[HSE06 hybrid DFT] C6 F26 Fe1 Ir1 O6 Sb4 (P1, no. 1): calculated band gap = 3.1 eV
[HSE06 hybrid DFT] Cr4Sn3Ru(PO4)8 (Cm): calculated band gap = 0.9 eV
[GW (G0W0 from r2SCAN)] forsterite (Mg2SiO4): calculated band gap = 8.4 eV; vs experiment: band gap = 8.7 eV (forsterite, 300 K, normal-incidence specular reflectance)
[HSE06 hybrid DFT] Be1 Cu2 Ge1 S4 (I-4, no. 82): calculated band gap = 2.2 eV
[r2SCANh] As2 O8 Sr1 Zr1 (C2/m, no. 12): calculated band gap = 5.2 eV
[r2SCAN meta-GGA] Rh3 Sr2 Zn1 (R-3m, no. 166): calculated band gap = 0.0 eV
[r2SCAN+rVV10] Ag2 Bi1 Cs1 S3 (P2_1/c, no. 14): calculated band gap = 1.3 eV
[PBE0] Ba15MnO4F24 (Cm): calculated band gap = 5.2 eV